compound; symmetry; system; method; remark; result
O vacancy near the interface of orthorhombic Hf0.5Zr0.5O2(100) on amorphous SiO2; -; 4.6 Å into the amorphous SiO2 from interface 2, at a site bonded to 2 Si, Fermi level at the VBM of orthorhombic Hf0.5Zr0.5O2, against O2 molecules; r2SCAN; "one site in one model; not converged with the cell's size; not checked against measurements"; defect formation energy in charge state +2 2.74 eV
TaF5(OH2) → TaF5 + H2O (gas phase); -; -; B2GP-PLYP-D3(BJ)//ωB97X-D3(BJ); not checked against measurements; BDE(0 K) 0.92 eV
InGaZnO4; P2/m; Mg on Zn's site next to Sn on Ga's site, Ga and Zn ordered in rows, charge +1, atom: O with 1 Ga at 1.91 Å, 1 Mg at 1.99 Å, 1 Sn at 1.99 Å and 1 Zn at 2.41 Å, 2.0 Å from the defect; HSE06 ΔSCF on r2SCAN geometries; such values missed their lab check; "O 1s XPS chemical shift vs. the equivalent site in the defect-free crystal 0.73 eV; O 1s BE shift referenced to the mean over O sites in the pristine host 1.01 eV"
the reaction Ir(EtCp)* + H* → Ir* + EtCpH* on Al/Ir-terminated IrAl(110); -; EtCpH: 1-ethylcyclopentadiene; optB88-vdW//rev-vdW-DF2; "the same calculation in rev-vdW-DF2 missed its lab check; a much lower path may exist; DFT didn't follow the whole path"; E_a relative to separately adsorbed reactants 2.12 eV
Ca3Ga5; Cmcm, orthorhombic; r2SCAN-relaxed structure, a < b < c; r2SCAN + spin-orbit coupling; -; "G/A (ballistic) across (001) 0.180 ×10¹⁵ S/m²; G/A (ballistic) across (100) 0.336 ×10¹⁵ S/m²; G/A (ballistic) across (010) 0.152 ×10¹⁵ S/m²; G/A (ballistic) across (110) 0.315 ×10¹⁵ S/m²; G/A (ballistic) across (101) 0.327 ×10¹⁵ S/m²; G/A (ballistic) across (011) 0.166 ×10¹⁵ S/m²"
electron-attachment-induced fragmentation of vapor-phase BF(OH)2 into B(OH)2⁻ and neutral F; -; -; PBE0-D3(BJ)//ωB97X-D3(BJ); not checked against measurements; thermochemical onset at 0 K 6.70 eV
amorphous In-Ga-Zn oxide (In:Ga:Zn = 2:3:1); -; "O atom (bonded to 3 In and 1 Ga; 1.94 Å from the defect) at interstitial H (charge -1; as a hydroxyl; nearest metals Ga at 2.3 Å, Ga at 2.4 Å, Ga at 2.5 Å, In at 2.5 Å and In at 2.8 Å)"; HSE06 on r2SCAN geometries; "such values missed their lab check; a learned potential made the glass; it may ionize in a larger cell; metals trap two of the electrons, and in HSE06 such forms are almost never as stable as charge +1"; C_Q(¹⁷O) -3.12 MHz
amorphous In-Ga-Zn oxide (In:Ga:Zn = 1:1:2); -; O atom (neighbours Ga at 1.82 Å (which has 4 O), Zn at 1.93 Å (4 O), In at 2.04 Å (5 O)), defect-free, quenched sample 5; r2SCAN ΔSCF; "not checked against measurements; a learned potential made the glass"; O 1s chemical shift in binding energy, referenced to the average of all O sites in the defect-free film -0.44 eV
TiCl4 on non-crystalline Al2O3 with 7.2 F per nm²; -; molecular adsorption, coverage 0.90 nm⁻²; r2SCAN+rVV10; "partly dissociated, with a bond stretched by over 18%; one small patch, and a learned potential made the glass; the surface is metastable, as it has a lower form; a bond of the surface opens"; "energy cost of deforming the surface to its adsorbed geometry 6.00 eV; adsorbate strain energy (distortion/interaction analysis) 2.87 eV; interaction energy of the deformed adsorbate and surface -10.49 eV; nonlocal correlation contribution to the adsorption energy (dispersion) -0.48 eV; adsorption ΔZPE 0.04 eV; highest normal-mode wavenumber of the adsorbate in the harmonic approximation 914 cm⁻¹"
polar o-ZrO2 co-doped on the cation sublattice with Sc (6.25%) and Ta (6.25%); -; no applied stress, one quasirandom Zr28Sc2Ta2O64 supercell, single-domain homogeneous reversal by way of the T phase (P4_2/nmc); PBEsol; "the same calculation in r2SCAN+rVV10 missed its lab check; real films switch at far lower fields"; "theoretical intrinsic coercivity from the steepest slope of the polarization-reversal path, forward 11.0 MV/cm; intrinsic coercive field for backward switching, from the steepest slope of the energy path 12.0 MV/cm"
Lu2Ni2Al; Immm, orthorhombic; r2SCAN-relaxed structure, a < b < c; PBEsol + Boltzmann transport with a constant relaxation time; "the same calculation in r2SCAN missed its lab check on Hall coefficients for a constant mean free path; so anisotropic that a polycrystal's value can lie far from the mean"; "ordinary Hall coefficient R_0 at 295 K in a weak field parallel to a (negative for electron-like carriers) -1.55 ×10⁻¹⁰ m³/C; ordinary Hall coefficient for B ∥ b and ω_cτ ≪ 1 at 295 K (R_H < 0 for electrons) 3.13 ×10⁻¹⁰ m³/C; R_H (ordinary, B → 0, B ∥ c, T = 295 K, negative if electron-like) 2.33 ×10⁻¹⁰ m³/C; ordinary ⟨R_H⟩ (295 K, B → 0, orientation average) 1.31 ×10⁻¹⁰ m³/C"
zincblende GaAs; -; B_Ga defect, with 1 × 10²⁰ cm⁻³ of charge-neutral defects; HSE06 (partly with r2SCAN force constants) + T-matrix and Boltzmann transport; the same calculation in r2SCAN missed its lab check; "mean defect-induced phonon scattering rate at 0.5 THz 0.016 ns⁻¹; mean defect-induced phonon scattering rate at 1 THz 0.30 ns⁻¹; mean defect-induced phonon scattering rate at 1.5 THz 2.2 ns⁻¹; mean defect-induced phonon scattering rate at 2 THz 15 ns⁻¹; mean defect-induced phonon scattering rate at 3 THz 71 ns⁻¹; mean defect-induced phonon scattering rate at 4 THz 96 ns⁻¹"
Langmuir–Hinshelwood step MoO2Br2* + Si(CH3)3* → MoO2Br* + SiBr(CH3)3* on Mo(110); -; -; RPBE//rev-vdW-DF2; "the saddle is only one stage's, and another may be higher; DFT didn't follow the whole path"; E_a relative to separately adsorbed reactants 1.64 eV
F interstitial in an amorphous Ga-Zn mixed oxide (Ga:Zn = 1:2 by moles of metal); -; fluoride site at q = -1, F–Zn bond lengths 2.03, 2.04 and 2.20 Å, E_F at the CBM, referenced to ½F2; r2SCAN; "a learned potential made the glass; not checked against measurements; one site in one model"; formation energy in charge state -1 -3.76 eV
clean TiN(100); -; butylamine adsorbed, supercell area 1.16 nm², p_gas = 10 Pa; transition-state theory on r2SCAN+rVV10; not checked against measurements; log10 of the equilibrium fractional coverage of the molecular (non-dissociated) precursor state at 250 °C, ignoring its reactions -1.6
gaseous W(NtBu)⁻; -; quartet, anion of: (tert-butylimido)tungsten; r2SCAN-D4//ωB97X-D3(BJ); the doublet is spin-contaminated, so the true gap may differ much; change in electronic energy from quartet to doublet 0.34 eV
a-Si3N4 slab terminated by NH2 (4.3 nm⁻²) and NH (4.3 nm⁻²); -; reaction NH2* + aniline → NHPh* + NH3, supercell area 1.16 nm², p_gas = 10 Pa; transition-state theory on ωB97M-V//r2SCAN+rVV10; "not checked against measurements; its edge-sharing tetrahedra may be unusually reactive; one patch of a glass that a learned potential made; the slab has a lower form; with estimated vibrations"; "E_a,des of the gaseous product at 250 °C (Arrhenius) 0.47 eV; log10(k_des/s⁻¹) of the gaseous product at 250 °C 11.8"
gaseous [MoH5]2; -; -; ωB97M-V//PBE0-D3(BJ); -; ground-state spin multiplicity 1
wz-Al0.67Sc0.33N with Ge and compensating vacancies on 18.8% and 6.25% of the cation lattice sites, respectively; -; zero stress, one Al20Sc16Ge9N48 SQS supercell, coherent switching path through the planar layered-hexagonal structure; HSE06 on r2SCAN+rVV10 geometries; not checked against measurements; polarisation switching barrier 122.7 meV per formula unit
reaction RuOF4(g) + (CH3)2NNH2(g) → Ru(s) + CF2O(g) + HCN(g) + 5/2 H2(g) + 1/2 N2(g) + 2 HF(g); -; -; ωB97M-V with measured sublimation enthalpies; this method missed its lab check; heat of reaction at 298 K (ΔH) -3.99 eV
wz-Al0.75Sc0.25N with Hf and compensating vacancies on 6.25% and 2.08% of the cation lattice sites, respectively; -; (0001) film, ε_xx = ε_yy = 0%, single SQS cell (Al32Sc12Hf3N48); r2SCAN+rVV10; -; "mean BEC of Al perpendicular to c 2.64 e; average Born effective charge of Al, ∥ c 2.76 e; mean BEC of Sc perpendicular to c 3.00 e; average Born effective charge of Sc, ∥ c 3.37 e; mean BEC of Hf perpendicular to c 3.64 e; average Born effective charge of Hf, ∥ c 4.55 e"
bare WC(0001), ending in W; -; "reaction SiMe3(NMe2) → C5H14NSi* + H* (by C-H scission; SiMe3(NMe2) = (dimethylamino)trimethylsilane), 0.88 nm² cell"; RPBE//r2SCAN+rVV10; r2SCAN+rVV10 missed its lab check on barriers; transition-state energy referenced to the reactants at infinite separation 1.12 eV
the gas-phase ion-pair formation e⁻ + AsHI → AsH⁺ + I⁻ + e⁻; -; -; PBE0-D3(BJ)//ωB97X-D3(BJ); not checked against measurements; thermochemical onset at 0 K 8.82 eV
TiSi2; Cmcm; H migration by the interstitial mechanism, no tunneling, in the fastest direction, along [100], under 1 bar of H2, as if the solution stayed dilute and no compound formed; RPBE + harmonic transition-state theory on rescaled r2SCAN geometries and vibrations; not checked against measurements; "common logarithm of the permeability coefficient in atoms per metre per second at 100 °C -0.4; common logarithm of the permeability coefficient in atoms per metre per second at 400 °C 8.4; common logarithm of the permeability coefficient in atoms per metre per second at 800 °C 12.5"
AlEt3 adsorbed on amorphous SiO2 with 4.1 Si-CH3 per nm²; -; coverage 0.69 per nm², reacted: split into AlC4H10 (on O) and C2H5 (on Si), 1 Al-C bond opened; RPBE-D3//r2SCAN+rVV10; "not checked against measurements; one small patch, and a learned potential made the glass; counts from the monomer, though the vapour can be largely dimers; other products may be lower"; E_ads for reactive adsorption from the gas phase (negative if exothermic) -1.81 eV
gas-phase dissociative ionization e⁻ + Si(OMe)3(OAc) → Si(OMe)3 + OAc⁺ (rearranged) + 2 e⁻; -; -; r2SCAN-D4//ωB97X-D3(BJ); not checked against measurements; thermochemical onset at 0 K 12.93 eV
3C-SiC; -; (V_Si + V_C) complex, 3C polytype, charge 0, spin 1, about C3v symmetry, nucleus: Si with 4 C at 1.88 to 1.89 Å, 4.72 Å from the atom with the most spin, mean of 3 alike; DD-PBE0 on HSE06 geometries; the isotropic part lacks core polarization; "isotropic hyperfine constant a(²⁹Si) 0.81 MHz; ²⁹Si anisotropic hyperfine parameter b (with A∥ = a + 2b) -0.08 MHz"
gas-phase reaction SnH3(NiPr2) → SnH4 + iPrN=CMe2; -; -; transition-state theory on CCSD(T)//PBE0-D3(BJ); not checked against measurements; "log10(k∞/s⁻¹) at 200 °C -13.9; log10(k∞/s⁻¹) at 300 °C -9.1; log10(k∞/s⁻¹) at 400 °C -5.7"
GaN(0001), with NH2 on three in four of the top Ga atoms and NH3 on the rest; -; "band of the torsion of NH2 bonded to Ga (the 3rd highest in wavenumber of 4 such; 3 modes per cell), 1.0 nm² cell"; rev-vdW-DF2; the slab has an unscreened polarization field; harmonic vibrational frequency (intensity-weighted average) 441 cm⁻¹
gas-phase oxidative addition of SiH2Cl2 to RhCl(CO) to form RhH(SiHCl2)Cl(CO); -; -; ωB97X-D3(BJ); -; Hirshfeld charge of the rhodium atom in the product 0.28 e
gas-phase reaction GaH3(PH3) → GaH3 + PH3; -; -; a collision-limit estimate on PBE0-D3(BJ); not checked against measurements; "upper-limit estimate of log10(k_∞ / s⁻¹) at T = 200 °C 10.1; upper-limit estimate of log10(k_∞ / s⁻¹) at T = 300 °C 11.1; upper-limit estimate of log10(k_∞ / s⁻¹) at T = 400 °C 11.8"
amorphous In-Ga-Zn-O (In:Ga:Zn = 1:2:1); -; "O atom (bonded to 1 In, 2 Ga and 1 Zn; 3.32 Å from the defect) at interstitial H (charge -1; as a hydroxyl; nearest metals Ga at 2.5 Å, Ga at 2.6 Å, Ga at 2.6 Å, Ga at 2.6 Å and In at 2.6 Å)"; r2SCAN; "such values missed their lab check; a learned potential made the glass; metals trap two of the electrons, and in HSE06 such forms are almost never as stable as charge +1"; "C_Q(¹⁷O) 2.13 MHz; electric-field-gradient (EFG) asymmetry η 0.36"